Cu2O(100) slab with 5.6 bridge-bonded OH per nm² (native Cu oxide model), reaction O-H* + Mo(NMe2)4 → O-Mo(NMe2)3* + HNMe2 (Mo(NMe2)4 = tetrakis(dimethylamido)molybdenum), A = 1.43 nm², P = 10 Pa by transition-state theory on r2SCAN+rVV10 (remark: this method missed its lab check on sticking probabilities) => log10 of the site-normalized net reaction rate in s⁻¹ at 150 °C, with competing channels neglected 4.1, log10 of the site-normalized net reaction rate in s⁻¹ at 250 °C, with competing channels neglected 3.4, log10 of the site-normalized net reaction rate in s⁻¹ at 350 °C, with competing channels neglected 2.4, log10 of the site-normalized net reaction rate in s⁻¹ at 450 °C, with competing channels neglected 1.6
pristine Mo(110), reaction MoO2(acac)2 → MoO2(acac)2* (between the inhibitors; MoO2(acac)2 = bis(acetylacetonato)dioxomolybdenum) at a full inhibitor layer of bis(dimethylamino)dimethylsilane (bound by SiMe2(NMe2)2 → SiC6H17N2* + ½ H2; 2.0 per nm²), A = 1.54 nm², P = 10 Pa by transition-state theory on r2SCAN+rVV10 (remark: not checked against measurements; from a constrained structure, not a true saddle; the adsorbed precursor is ionized, so this holds only at about one per cell; the inhibitors move aside, over an unknown barrier; the top may be a constrained point on the way into the layer; with estimated vibrations) => log10 of the site-normalized net reaction rate in s⁻¹ at 150 °C, with competing channels neglected -3.1, log10 of the site-normalized net reaction rate in s⁻¹ at 250 °C, with competing channels neglected -3.0, log10 of the site-normalized net reaction rate in s⁻¹ at 350 °C, with competing channels neglected -2.9
SiOCH model surface of methylated a-SiO2 (2.8 Si-CH3/nm², 1.4 OH/nm²), reaction Ru(tmm)(CO)3 → Ru(tmm)(CO)2* + CO (Ru(tmm)(CO)3 = tricarbonyl(trimethylenemethane)ruthenium) at a full inhibitor layer of pivalic acid (bound by tBuCOOH + OH* → C5H9O2* + H2O; 0.7 per nm²), A = 1.45 nm², P = 10 Pa by transition-state theory on ωB97M-V//r2SCAN+rVV10 (remark: not checked against measurements; a spectator ligand has slipped on or left its metal; from a constrained structure, not a true saddle; one patch of a glass that a learned potential made; the constraint may raise the top; the slab may have a lower form; the true top may be higher; with estimated vibrations) => log10 of the site-normalized net reaction rate in s⁻¹ at 150 °C, with competing channels neglected -19.0, log10 of the site-normalized net reaction rate in s⁻¹ at 250 °C, with competing channels neglected -15.5, log10 of the site-normalized net reaction rate in s⁻¹ at 350 °C, with competing channels neglected -13.1
amorphous Al2O3 with 7.2 OH per nm², reaction [C4H10O3P]* + Mo(CO)6 → [C4H10O3P]Mo(CO)5* + CO at a full inhibitor layer of butylphosphonic acid (bound by BuPO3H2 + OH* → PC4H10O3* + H2O; 5.4 per nm²), less one molecule per cell,, 1.11 nm² cell, gas at 10 Pa by transition-state theory on r2SCAN+rVV10 (remark: not checked against measurements; no saddle was found; one patch of a glass that a learned potential made; the products lie above the transition state; the reference layer relaxed to a lower form; the slab has a lower form; with estimated vibrations) => log10 of the site-normalized net reaction rate in s⁻¹ at 150 °C, with competing channels neglected -15.2, log10 of the site-normalized net reaction rate in s⁻¹ at 250 °C, with competing channels neglected -12.3, log10 of the site-normalized net reaction rate in s⁻¹ at 350 °C, with competing channels neglected -10.3
a-Si3N4 with an areal density of 4.3 per nm² for NH2 and 4.3 per nm² for NH, reaction Mo(CO)6 → Mo(CO)5* + CO at a full inhibitor layer of butylamine (bound by BuNH2 → C4H11N*; 1.7 per nm²), A = 1.16 nm², P = 10 Pa by transition-state theory on ωB97M-V//r2SCAN+rVV10 (remark: not checked against measurements; its edge-sharing tetrahedra may be unusually reactive; one patch of a glass that a learned potential made; the reference layer relaxed to a lower form; the slab has a lower form; with estimated vibrations) => log10 of the site-normalized net reaction rate in s⁻¹ at 150 °C, with competing channels neglected -6.2, log10 of the site-normalized net reaction rate in s⁻¹ at 250 °C, with competing channels neglected -5.0, log10 of the site-normalized net reaction rate in s⁻¹ at 350 °C, with competing channels neglected -4.2
bare W(110), reaction MoO2Cl2 → MoO2Cl* + Cl* at a full inhibitor layer of butanal (bound by butanal → C4H7O* + ½ H2; 4.0 per nm²), less one molecule per cell,, 1.48 nm² cell, gas at 10 Pa by transition-state theory on optB88-vdW//r2SCAN+rVV10 (remark: not checked against measurements; an unconfirmed saddle; the product can fall back, so it assumes a further step that takes 1 s; with estimated vibrations) => log10 of the site-normalized net reaction rate in s⁻¹ at 250 °C, with competing channels neglected -1.1, log10 of the site-normalized net reaction rate in s⁻¹ at 400 °C, with competing channels neglected -0.8, log10 of the site-normalized net reaction rate in s⁻¹ at 550 °C, with competing channels neglected -0.7
bare Cu(111), reaction Ru(EtCp)2 → Ru(EtCp)* + EtCp* (Ru(EtCp)2 = bis(ethylcyclopentadienyl)ruthenium) at a full inhibitor layer of benzotriazole (bound by benzotriazole → C6H4N3* + ½ H2; 4.7 per nm²), 1.48 nm² cell, gas at 10 Pa by transition-state theory on optB88-vdW//r2SCAN+rVV10 (remark: not checked against measurements; a surface atom is drawn up, over an unknown barrier; from a constrained structure, not a true saddle; the final products' energy is unknown; with estimated vibrations) => log10 of the site-normalized net reaction rate in s⁻¹ at 150 °C, with competing channels neglected -39.3, log10 of the site-normalized net reaction rate in s⁻¹ at 250 °C, with competing channels neglected -31.9, log10 of the site-normalized net reaction rate in s⁻¹ at 350 °C, with competing channels neglected -26.8
clean, unfunctionalized surface of amorphous HfO2, reaction MoO2Cl2 → MoO2Cl* + Cl* at a full inhibitor layer of (dimethylamino)trimethylsilane (bound by SiMe3(NMe2) → SiC3H9* + C2H6N*; 0.8 per nm²), A = 1.19 nm², P = 10 Pa by transition-state theory on optB88-vdW//r2SCAN+rVV10 (remark: not checked against measurements; one patch of a glass that a learned potential made; the product can fall back, so it assumes a further step that takes 1 s; with estimated vibrations) => log10 of the site-normalized net reaction rate in s⁻¹ at 250 °C, with competing channels neglected -1.5, log10 of the site-normalized net reaction rate in s⁻¹ at 400 °C, with competing channels neglected -3.8, log10 of the site-normalized net reaction rate in s⁻¹ at 550 °C, with competing channels neglected -5.5
pristine Ru(0001), reaction Ru(acac)2(CO)2 → C12H13O6Ru* + H* (by C-H scission; Ru(acac)2(CO)2 = bis(acetylacetonato)dicarbonylruthenium), A = 1.57 nm², P = 10 Pa by transition-state theory on rev-vdW-DF2//r2SCAN+rVV10 (remark: this method missed its lab check on sticking probabilities; assumes that the H is carried off; the adsorbed molecule has a nearly broken bond; with estimated vibrations) => log10 of the site-normalized net reaction rate in s⁻¹ at 150 °C, with competing channels neglected 3.6, log10 of the site-normalized net reaction rate in s⁻¹ at 250 °C, with competing channels neglected 4.1, log10 of the site-normalized net reaction rate in s⁻¹ at 350 °C, with competing channels neglected 4.0, log10 of the site-normalized net reaction rate in s⁻¹ at 450 °C, with competing channels neglected 4.0